NiLaAs2 (space group P4/nmm)
functional: PBEsol+DMFT
calculated band gap: 0.00 eV

Ir3Ru2NiBa3As6 (space group F222), biaxial ε_∥ = -1.2%, (100) plane
functional: DFT (r2SCAN)
calculated band gap: 0.00 eV